Simulation summary

| Formula | Space group | Case | Theory | Remark | Result |
|---|---|---|---|---|---|
| AlB2InN4 | #115 | - | r²SCAN | - | volume 9.0 Å³ per atom |
| Re2S6W | - | 2D sheet | GGA-PBE | doubtful: it includes the strain energy of another functional's geometry | formation energy -0.43 eV per atom |
| BiLi2NbO6 | #146 | - | GGA-PBE | - | static dielectric constant 22.8 |
| fluorite-type cobalt disilicide | #225 | - | vdW-DF | without LO-TO splitting | highest zone-center phonon frequency 306 cm⁻¹ |
| TiTe2 (titanium ditelluride) | #205 | constrained to the HfTe2 lattice | GGA-PBEsol | - | density of states within about 0.4 eV of the Fermi level 1.378 states/eV per atom; spin polarisation near the Fermi level 23.07 %; largest spin moment on one atom 0.289 μB |
| K6AuCuO2 | P-6m2 | - | PBE+D3(BJ) | - | mean electron effective mass 0.68 electron masses |
| Bi3SbTe6 | - | 2D sheet | HSE06 | - | calculated band gap 1.30 eV |
| AgRu | #187 | - | GGA-PBE | doubtful | largest spin moment on one atom 0.815 μB |
| Zr2PtNiSi4 | Pm | - | r²SCAN | - | calculated band gap 0.00 eV |
| Ag3Sb | Pmm2 | - | PBE+D3(BJ) | - | density of states within about 0.2 eV of the Fermi level 0.276 states/eV per atom; mean Fermi velocity 8.901 10⁵ m/s |
| Ge5Si9 | R3m | -3% biaxial strain in the (0001) plane | GGA-PBEsol | - | lattice constant a 3.778 Å; lattice constant c 67.68 Å; density 3.667 g/cm³; mean distance to the nearest neighbour 2.340 Å; shortest distance from Ge to its first shell of neighbours 2.344 Å; longest distance from Ge to its first shell of neighbours 2.393 Å |
| CHfNW | #160 | under 5 GPa | GGA-PBE | - | lattice constant a 3.149 Å; lattice constant c 15.40 Å; density 14.63 g/cm³; mean distance to the nearest neighbour 2.194 Å |